pristine Cu(111) after an uptake of 6.1 F atoms nm⁻², recoil ejection of CuF from the surface, collective kick of the CuF unit (shared ligands in) along the surface normal, outward, 9 Cu–Cu and 2 F–Cu bonds to the surface, Cu at −1.44 Å relative to the highest atom, 0.66 nm² cell, 0 K, one 5.356 eV trajectory by r2SCAN molecular dynamics (remark: may be off, as the trajectory didn't conserve energy well) → sphere-integrated magnetic moment on the CuF fragment after 145.53 fs 0.00 μ_B, sphere-integrated magnetic moment on the CuF fragment after 181.49 fs 0.00 μ_B, sphere-integrated magnetic moment on the CuF fragment after 217.45 fs 0.00 μ_B